triclinic TiZrSi₂O₈ (P1) / PET-OMat-S (machine-learned potential) / mixing enthalpy with respect to C2 TiSiO₄ and C2 ZrSiO₄ 3.639 meV/atom